Simulation summary

1. MgZnSe2 (P3m1), -0.5% uniaxial strain along [1-100]: PBE lattice parameter along the a axis 4.133 Å, lattice constant c 6.794 Å, volumetric mass density 4.076 g/cm³, mean NN distance 2.511 Å, min. Se–1NN distance 2.485 Å, maximum first-shell Se–neighbour separation r_max 2.608 Å